Within PBE, SnCdSi2O7 (space group #5) is found to have a lowest zone-centre optic mode frequency (negative when imaginary) of 44.56 cm-1.

Within PBE, SnZrBa2O6 (space group #123) (remark: doubtful) is found to have a hole conductivity effective mass (directional harmonic mean) of 1.274 m₀.

Within PBEsol, Li4YSbO6 (space group C2) is found to have a CBM effective mass of 0.57 m₀.

Within PBE, a two-dimensional (2D) nanosheet of SnGeRhVTe6 is found to have a maximum site-projected spin moment of 1.786 μB.

Within LDA, ZrCrMo4N6 (space group P3m1) is found to have a net spin moment of 0.10 μ_B/atom.

GaIn5NAs5 (space group #8) (+1.5% strain along [001], no Poisson relaxation) was studied in PBEsol, where its average distance from each atom to its closest neighbor equals 2.431 Å, its minimum distance from N to its nearest neighbors equals 1.991 Å and its longest N–X distance (X = first-shell neighbor) equals 1.991 Å.

NiMnCoRu (space group #47) was studied in WC, where its net spin moment equals 0.60 μ_B/atom.

YAlO3 (space group R32) (+1.2% uniaxial strain along [1-100]) was studied in HSE06, where its theoretical bandgap equals 5.85 eV.